Calculated properties

α-cristobalite SiO2(101) with 4.9 single silanols per nm², reaction O-GaMe2* + H2O → O-GaMe(OH)* + CH4 (co-reactant's ligand exchange; following O-H* + GaMe3 → O-GaMe2* + CH4; the grafted Ga is bonded to one O and one OH of the surface), 1.63 nm² cell | transition-state theory on ωB97M-V//r2SCAN+rVV10 (remark: r2SCAN+rVV10 missed its lab check on barriers) | log10 of the rate coefficient in s⁻¹ for crossing the barrier out of the adsorbed state at 300 °C: 0.1 | log10 of the rate coefficient in s⁻¹ for crossing the barrier out of the adsorbed state at 400 °C: 1.8